Simulation summary

Task: estimate the DFT-r2SCAN result for monoclinic Cr₄CuS₈V (Cm).
Answer: ΔH_f -0.99 eV per atom